| Compound | Case | Functional | Remark | Result | lab value |
|---|---|---|---|---|---|
| TiGe2 in contact with 4H-SiC (000-1) | - | r2SCAN with HSE06 band edges | this method failed its lab check | Schottky barrier to the conduction band 0.79 eV; Schottky barrier to the valence band 2.34 eV | - |
| Sc_Ni at the NiSi(001)/Si(001) interface | 1.12×10¹⁴ cm⁻² | DFT-r2SCAN | another sort of site lies lower; a nearly equal site gives another shift; an idealized interface; this method failed its lab check | electron Schottky barrier height 0.43 eV; valence-band Schottky barrier 0.35 eV | - |
| Hf2Pd in contact with BP (001) | - | r2SCAN with HSE06 band edges | this method failed its lab check | Schottky barrier to the conduction band 0.76 eV; Schottky barrier to the valence band 1.19 eV | - |
| ScNi2 in contact with c-BN (001) | - | r2SCAN with HSE06 band edges | this method failed its lab check | Schottky barrier to the conduction band 3.74 eV; Schottky barrier to the valence band 2.05 eV | - |
| monolayer PdSe2 on Au(100) | - | r2SCAN+rVV10 with HSE06 band edges | this method failed a lab check: a barrier's change between two contacts, against spectra | Schottky barrier to the conduction band 0.716 eV; Schottky barrier to the valence band 1.529 eV | - |
| Fe3Si in contact with CdZnTe2 (001) | - | r2SCAN with HSE06 band edges | this method failed a lab check: a barrier's change between two contacts on one III–V crystal; this method failed a lab check: a barrier's change between two nitrides or other such compounds on Si or Ge | Schottky barrier to the conduction band 0.50 eV; Schottky barrier to the valence band 0.98 eV | - |
| Sn in contact with AlAs (110) | - | r2SCAN with HSE06 band edges | this method failed a lab check: a barrier's change between two contacts on one III–V crystal; this method failed a lab check: a barrier's change between two nitrides or other such compounds on Si or Ge | Schottky barrier to the conduction band 0.80 eV; Schottky barrier to the valence band 1.19 eV | - |
| ZrOs2 in contact with GaSb (110) | - | r2SCAN with HSE06 band edges | this method failed its lab check | Schottky barrier to the conduction band 0.10 eV; Schottky barrier to the valence band 0.44 eV | - |
| amorphous Hf0.9Zr0.1O2 on GaN | - | r2SCAN with hybrid band edges | a learned potential made the glass; this method failed a lab check: barrier for electrons | ΔEc (insulator relative to the semiconductor) 1.902 eV | - |
| a-Hf0.9Si0.1O2 on a Si substrate | - | r2SCAN with hybrid band edges | a learned potential made the glass; this method failed its lab check | ΔEc (insulator relative to the semiconductor) 1.473 eV; ΔEv (hole barrier) 3.889 eV | - |
| I4/mmm In (001)/P-1 HfZrO4 (001) [baddeleyite (001)] Schottky contact | - | r2SCAN+rVV10 with HSE06 band edges | this method failed a lab check: a barrier's change between two metals on one substrate | Schottky barrier to the conduction band 1.20 eV; Schottky barrier to the valence band 4.17 eV | - |
| TiN (001)/fluorite-structured CaF2 (111) | - | r2SCAN+rVV10 with HSE06 band edges | - | Schottky barrier to the conduction band 2.20 eV | - |
| Pm-3m FeNi3(110) on Fm-3m ZrO2(110) | - | r2SCAN+rVV10 with HSE06 band edges | this method failed a lab check: a barrier's change between two metals on one substrate | Schottky barrier to the conduction band 1.66 eV; Schottky barrier to the valence band 3.33 eV | - |
| I4_1/amd YSi2 (101)/P6_3/mmc BaAgSb (10-12) Schottky contact | - | r2SCAN+rVV10 with HSE06 band edges | this method failed a lab check: a barrier's change between two metals on one substrate | Schottky barrier to the conduction band 0.36 eV; Schottky barrier to the valence band 0.00 eV | - |
| Cu (111)/ZrO2 (101) (tetragonal zirconia type) | - | r2SCAN+rVV10 with HSE06 band edges | - | Schottky barrier to the conduction band 1.75 eV | Cu on ZrO2: Schottky barrier for electrons 3.25 eV (ALD film on (100) Si, internal photoemission) |
| ErSb on diamond(001) | - | r2SCAN with HSE06 band edges | this method failed its lab check; 4f levels left out | Schottky barrier to the conduction band 4.38 eV; Schottky barrier to the valence band 0.91 eV | - |
| Fe (110)/Si3N4 (0001) (β-silicon nitride type) | - | r2SCAN+rVV10 with HSE06 band edges | - | Schottky barrier to the conduction band 3.61 eV | - |
| Hf2Si in contact with ZnSe (001) | - | r2SCAN with HSE06 band edges | this method failed its lab check | Schottky barrier to the conduction band 0.66 eV; Schottky barrier to the valence band 1.63 eV | - |
| PdSn4 on AlGaN2(0001) | - | r2SCAN with HSE06 band edges | this method failed its lab check | Schottky barrier to the conduction band 1.61 eV; Schottky barrier to the valence band 2.57 eV | - |
| Nb6C5 in contact with AlGaN2 (000-1) | - | r2SCAN with HSE06 band edges | this method failed its lab check | Schottky barrier to the conduction band 1.73 eV; Schottky barrier to the valence band 2.46 eV | - |
| HfC in contact with AlSb (001) | - | r2SCAN with HSE06 band edges | this method failed a lab check: a barrier's change between two contacts on one III–V crystal; this method failed a lab check: a barrier's change between two nitrides or other such compounds on Si or Ge | Schottky barrier to the conduction band 0.87 eV; Schottky barrier to the valence band 0.70 eV | - |
| Ta2Co in contact with Ge (110) | - | r2SCAN with HSE06 band edges | this method failed its lab check | Schottky barrier to the conduction band 0.53 eV; Schottky barrier to the valence band 0.12 eV | - |
| P6_3/mmc V2AlC (0001)/C222_1 Y3TaO7 (110) Schottky contact | - | r2SCAN+rVV10 with HSE06 band edges | this method failed a lab check: a barrier's change between two metals on one substrate | Schottky barrier to the conduction band 0.61 eV; Schottky barrier to the valence band 4.46 eV | - |
| Im-3m Mo (110)/Pbca PdS2 (001) Schottky contact | - | r2SCAN+rVV10 with HSE06 band edges | this method failed a lab check: a barrier's change between two metals on one substrate | Schottky barrier to the conduction band 0.44 eV; Schottky barrier to the valence band 0.47 eV | - |
| P6_3/mmc La (0001)/Fm-3m GeTe (111) Schottky contact | - | r2SCAN+rVV10 with HSE06 band edges | this method failed a lab check: a barrier's change between two metals on one substrate | Schottky barrier to the conduction band 0.23 eV; Schottky barrier to the valence band 0.05 eV | - |
| WGe2 in contact with Ga2AsSb (110) | - | r2SCAN with HSE06 band edges | this method failed a lab check: a barrier's change between two contacts on one III–V crystal; this method failed a lab check: a barrier's change between two nitrides or other such compounds on Si or Ge | Schottky barrier to the conduction band 0.15 eV; Schottky barrier to the valence band 0.26 eV | - |
| Pm-3m LaZn (110)/C2/c Ta2O5 (100) Schottky contact | - | r2SCAN+rVV10 with HSE06 band edges | this method failed a lab check: a barrier's change between two metals on one substrate | Schottky barrier to the conduction band 0.37 eV; Schottky barrier to the valence band 4.31 eV | - |
| ZrH in contact with ZnO (10-10) | - | r2SCAN with HSE06 band edges | this method failed its lab check | Schottky barrier to the conduction band -0.44 eV; Schottky barrier to the valence band 2.94 eV | - |
| Cmcm Zr3AlN(021) on Fm-3m MgS(100) | - | r2SCAN+rVV10 with HSE06 band edges | this method failed a lab check: a barrier's change between two metals on one substrate | Schottky barrier to the conduction band 0.42 eV; Schottky barrier to the valence band 3.41 eV | - |
| Ag (111)/zircon-structured HfSiO4 (100) | - | r2SCAN+rVV10 with HSE06 band edges | - | Schottky barrier to the conduction band 2.48 eV | - |
| TiC(111)/4H-SiC(0001) interface with interstitial hydrogen | 3.05×10¹⁴ cm⁻² | DFT-r2SCAN | a nearly equal site gives another shift; the cell has a built-in field; a lone dopant may differ; an idealized interface; this method failed its lab check on Si and Ge | electron Schottky barrier height 1.01 eV; valence-band Schottky barrier 1.59 eV | - |
| Pm-3m YPd3 (100)/Fm-3m NiO (100) Schottky contact | - | r2SCAN+rVV10 with HSE06 band edges | this method failed a lab check: a barrier's change between two metals on one substrate | Schottky barrier to the conduction band 2.31 eV; Schottky barrier to the valence band 2.31 eV | - |